Simulation summary

r²SCAN+rVV10 predicts that a neutral Rh vacancy in IrRh4Al5 (space group P4/m) (30-atom cell, from the pure elements) (remark: doubtful: it includes the strain energy of another functional's geometry) has a formation energy E_f of 2.16 eV. MACE-MPA-0 (machine-learned potential) predicts that a neutral O monovacancy (next to 1 Ta) in wolframite InO4Ta (24-atom cell, from the pure elements) has a formation energy E_f of 5.13 eV. PET-OMat-S+D3(BJ) (machine-learned potential) gives a neutral S antisite on the Sb site in triclinic BiS3Sb (space group P-1) (30-atom cell, from the pure elements) a formation energy E_f of 1.34 eV. DFT (r2SCAN) gives a neutral Sb monovacancy in monoclinic Al3AsSb2 (space group Cm) (30-atom cell, from the pure elements) (remark: doubtful: it includes the strain energy of another functional's geometry) a formation energy E_f of 3.84 eV.